Computed values

Si adatom on a freestanding 2H-MoSe2 monolayer was studied in r2SCAN+rVV10 + SOC (remark: such values missed their lab check), where its transition level ε(2+/+) measured from the VBM equals 0.04 eV, its transition level ε(2+/+) measured down from the CBM equals 1.42 eV and its (+2/+1) charge transition level relative to the vacuum level equals -5.44 eV. Within r2SCAN+rVV10//rev-vdW-DF2, the reaction HCl* → Cl* + H* on Al-terminated θ-CuAl2(001) precovered with 5.5 Cl per nm² (1.46 nm² surface supercell) (remark: the same calculation in rev-vdW-DF2 missed its lab check on clean surfaces' barriers) is found to have an activation energy of the reverse reaction from the separately adsorbed products of 1.51 eV. Within DFT-r2SCAN, layered hexagonal (held flat) ZnO with Li on 8.33% of the cation sites and In on 8.33% of the cation sites (stress-free, one quasi-random Zn40Li4In4O48 cell) (remark: not checked against measurements) is found to have an a-axis lattice parameter of 3.441 Å and a cell length c of 4.493 Å. Substitutional Rh on the Hf site (Rh_Hf) in m-hafnium dioxide (overall spin moment 1 μB when the defect charge is 0, 0 μB when it is -1) was studied in HISS (remark: this method missed its lab check), where its transition level ε(0/−) measured from the VBM equals 2.13 eV and its transition level ε(0/−) measured down from the CBM equals 4.44 eV. Within DFT-r2SCAN, a Ta interstitial defect (Ta_i) in wurtzite aluminium nitride (remark: the guest may have taken a host atom's site) is found to have a tantalum Bader net charge at a total defect charge of +4 of 2.12 e. Within DFT-r2SCAN, an O atom (bonded to 1 In, 1 Ga and 1 Zn; 3.98 Å from the defect) at interstitial H (charge +1; as a hydroxyl; nearest metals In at 2.6 Å, In at 2.7 Å, Ga at 3.0 Å, Ga at 3.1 Å and Zn at 3.1 Å) in a-InGaZnO4 (low density, 5.24 g/cc) (remark: not checked against measurements; a learned potential made the glass; without the cell's charged background, about 0.2 eV higher per unit of positive charge; with the core hole its sign may differ) is found to have a ΔE_B(O 1s, initial state) with respect to the pristine-film O average of -0.15 eV and an initial-state contribution to the O 1s binding energy shift, referenced to the same atom with no defect present of -0.10 eV. Within ωB97M-V/SMD//B3LYP-D4, the second transition state in the aqueous oxidation of the Si-Si bond of SiH2-SiH2 in the ring SiH2(SiH2)5 (a cluster model of amorphous silicon) by HO2⁻ (3 further explicit waters, etchant at 1 mol/L, multistep oxidation; at this point: Si-O forms, Si-Si breaks, O-O breaks and H transfer) is found to have a WBI(Si–Si_leaving) of 0.62, an intrinsic atomic orbital partial charge on the central silicon atom of 0.60 e and a charge of the departing Si atom in the intrinsic atomic orbital basis of 0.09 e. Within rev-vdW-DF2, the reaction cyclo[C(CH3)(SiH3)CHCHCHCH]* → (MeCp)* + SiH3* on Sc/Si-terminated ScSi(010) (axes c < a < b) (remark: not checked against measurements; the program warned about an electronic state) is found to have a ΔE_r (each adsorbed species calculated separately) of -1.20 eV. the reaction CCHCH2CHCCCH2CO* → CH2CCCHCH2CHC* + CO* on Ir(111) was studied in optB88-vdW//rev-vdW-DF2 (remark: not checked against measurements), where its ΔE_r (each adsorbed species calculated separately) equals -0.52 eV. the reaction Mo(N(CH3)2)2* + O* → Mo(CH3NCH2)(N(CH3)2)* + OH* on Mo(321) was studied in harmonic transition-state theory on RPBE//rev-vdW-DF2, where its log10 of the forward rate constant in s⁻¹ at 200 °C, per site at unit coverages equals 1.8, its log10 of the forward rate constant in s⁻¹ at 300 °C, per site at unit coverages equals 3.6, its log10 of the forward rate constant in s⁻¹ at 400 °C, per site at unit coverages equals 5.0 and its lg(k_rev/s⁻¹) at 300 °C, site-normalised, unit coverages equals 1.7. Within ωB97M-V//ωB97X-D3(BJ), the gas-phase dissociation Ta(NEtMe)3⁻ → Ta(NEtMe)2 + NEtMe⁻ (remark: not checked against measurements; the ion is at best metastable) is found to have a ΔE of dissociation at 0 K of 2.93 eV. Within r2SCAN + Boltzmann transport, CsCl-type RhAl(110) with one surface Rh vacancy per cell (100 Å² surface cell) (remark: this method missed its lab check on pure metals; a wider cell would probably scatter more) is found to have a fraction of drift momentum lost in surface scattering, 1 - p (0 if specular) of 0.247, a surface-scattering contribution to the resistivity–thickness product per surface, thick-film limit, averaged over current directions of 6.98 μΩ cm nm, a thickness-normalised excess resistivity Δρ·d for one surface of a thick film, current in the [001] direction of 6.53 μΩ cm nm, a thickness-normalised excess resistivity Δρ·d for one surface of a thick film, current in the [1-10] direction of 7.52 μΩ cm nm, a diffuse scattering cross section per defect of 14.5 Å² and a ρt (defective) − ρt (clean), scaled to an areal defect density of 1 nm⁻² of 4.10 μΩ cm nm. Reacted SO2 (inserted into a surface Si-Si bond) on H-terminated Si(100)-(2×1) (one H per dimer atom) (surface concentration Γ = 0.85 nm⁻²) was studied in r2SCAN on r2SCAN+rVV10 geometries (remark: other products may be lower), where its adsorption-induced vacuum level shift ΔE_vac (relative to the surface without adsorbate) equals 0.67 eV. An ordered monolayer of the amine C6H7N (R-NH2 → RNH2*, R = phenyl) on clean Ru(0001) single-crystal surface (coverage 4.54 molecules nm⁻², 2 per surface cell) was studied in rev-vdW-DF2 (remark: this kind of calculation missed its lab check; such changes were mostly too negative; not every molecule is bonded to the surface), where its coating-induced work function change equals -1.41 eV. Acetylacetone (enol) adsorbed on methylated a-SiO2 representing SiOCH, with surface densities of 2.8 nm⁻² for Si-CH3 and 1.4 nm⁻² for OH (1.45 nm² surface unit cell) was studied in r2SCAN+rVV10 (remark: not checked against measurements; one patch of a glass that a learned potential made; the slab may have a lower form), where its adsorption energy of the intact molecule, negative when bound equals -0.84 eV. An isolated [111] nanowire with a diameter of 0.57 nm, made of elemental tantalum (Ta) [Im-3m] (4 atoms per unit cell, T = 300 K, transport along the wire axis) was studied in RPBE on rescaled r2SCAN geometries (remark: not checked against measurements; partly reconstructed from the ideal cut), where its ballistic quantum conductance at ΔE_F = -0.2 eV equals 5.54 G₀, its ballistic quantum conductance at ΔE_F = -0.1 eV equals 4.69 G₀, its ballistic quantum conductance at ΔE_F = +0.1 eV equals 5.30 G₀ and its ballistic quantum conductance at ΔE_F = +0.2 eV equals 4.76 G₀. Ir ad-cluster of 4 atoms on W(110) (adsorbed without reacting with the surface) was studied in r2SCAN+rVV10 (remark: this method missed its lab check), where its energy of the heaped or upright form less the flat-lying form equals 3.12 eV. the surface reaction Al(C2H5)3Cl* + Ti(CH3)Cl2* → Al(C2H5)2Cl* + Ti(C2H5)(CH3)Cl2* on the Al-terminated γ-TiAl(110) surface was studied in harmonic transition-state theory on RPBE//rev-vdW-DF2, where its lg(k_rev/s⁻¹) at 300 °C, site-normalised, unit coverages equals 3.6. the gas-phase ligand exchange Ru(CH3)Cp(CO)2 + SiH2Cl2 → RuCpCl(CO)2 + SiH2ClCH3 was studied in PBE0-D3(BJ)//ωB97X-D3(BJ) (remark: not checked against measurements), where its enthalpy of reaction at 298 K equals -10.1 kJ mol⁻¹. Within LAK with a full core hole on r2SCAN geometries, an O atom (neighbours Ga at 1.91 Å (which has 4 O), Zn at 1.93 Å (4 O), Zn at 1.95 Å (4 O), Zn at 2.00 Å (3 O)) in amorphous indium gallium zinc oxide with an atomic ratio of In:Ga:Zn = 1:1:4 (undefected host, quenched structure no. 1, broadening width 1 eV, energies corrected to reproduce the experimental peak in ZnO) (remark: such values missed their lab check; a learned potential made the glass) is found to have a photon energy at which the O K-edge absorption cross section first reaches 0.25 Mb of 532.83 eV, an O K-edge XAS intensity-weighted average energy (IWAE, 528–548 eV) of 538.76 eV, an O K-edge XAS peak position (1st of 4 peaks) of 534.9 eV, an O K-edge photoabsorption peak location (no. 2 of 4) of 537.1 eV, an O K-edge absorption peak energy (3rd of 4 peaks) of 538.6 eV and an O K-edge XAS peak position (4th of 4 peaks) of 545.2 eV. BN* → B* + N* on Si-terminated CoSi2(111) was studied in r2SCAN+rVV10//rev-vdW-DF2 (remark: the same calculation in rev-vdW-DF2 missed its lab check; the saddle has no imaginary mode on a rigid slab), where its intrinsic activation energy of the surface step, from the adsorbed reactant equals 2.12 eV. Within HSE06 on r2SCAN+rVV10 geometries, zinc-blende-type GaN alloyed with Mg and Zr at cation fractions of 25% and 25%, respectively (fully relaxed Ga24Mg12Zr12N48 supercell, one special quasi-random structure) (remark: not checked against measurements) is found to have a valence band edge relative to the wurtzite VBM, with levels aligned at the anions of -0.10 eV and a conduction band edge position relative to the wurtzite conduction band edge, aligned at the anions of -0.42 eV. Within HSE06 on r2SCAN geometries, a Zn atom (neighbours O at 1.99, 2.02, 2.03 and 2.07 Å; H at 2.06 Å; nearest metal Zn at 2.92 Å; 2.06 Å from the defect) at interstitial H (charge 0; as H on metal; nearest metals Zn at 2.0 Å, Zn at 2.1 Å, Ga at 2.8 Å, Zn at 2.9 Å and Ga at 3.0 Å) in amorphous In-Ga-Zn oxide (In:Ga:Zn = 2:2:1) (remark: a learned potential made the glass; the isotropic part lacks core polarization; this form is never the stable one in HSE06) is found to have an isotropic ⁶⁷Zn hyperfine coupling constant of -17.0 MHz, a principal ⁶⁷Zn HFCC (smallest in magnitude) of -9.2 MHz, a zinc-67 principal hyperfine parameter A of intermediate magnitude of -19.2 MHz and a ⁶⁷Zn HFC tensor principal value of greatest magnitude of -22.6 MHz. Within CCSD(T)//ωB97X-D3(BJ), dissociative electron attachment to gas-phase CCl2I2 yielding CClI2⁻ + Cl (remark: not checked against measurements) is found to have an E_th (thermochemical, 0 K) of 0.45 eV.